DFT-LDA gives Zn2PS4 (space group I-42m, #121) (on the lattice of Cu2PS4) an electronic density of states near the Fermi level (within about 0.2 eV) of 0.471 states/eV per atom.
DFT-LDA gives rocksalt HfC (space group Fm-3m, #225) an average volume per atom of 12 Å³ per atom.
GGA-PBEsol gives TlLa2RbSe4 (space group P-6m2, #187) a formation enthalpy of -1.6 eV/atom.
HSE gives Y4LaAl5 (space group P4/mmm) (on the lattice of Y4ScAl5) a calculated band gap of 0.0 eV.
r2SCAN+SOC predicts that GaPdNb (space group P-6m2, #187) has a formation enthalpy of -0.4 eV/atom.
SCAN+rVV10 gives ZnIrBa2O6 (space group Fm-3m, #225) (+2% biaxial strain in the (001) plane) (remark: not the ground state) a net magnetic moment μ of 0.3 Bohr magnetons per atom.
DD-r2SCANH gives Ge3Se4O2 (space group P1, #1) (+1.2% biaxial strain in the (010) plane) a calculated direct band gap of 2.698 eV.
r²SCAN predicts that Ga4Ge2TeSe (space group I-4) has a hole effective mass (harmonic mean over directions) of 0.108 m0, a highest Gamma-point phonon wavenumber of the calculated cell of 293.3 cm⁻¹ and an enthalpy of mixing ΔH_mix from the I-42d end members Ga2GeTe and Ga2GeSe of 8.903 meV per atom.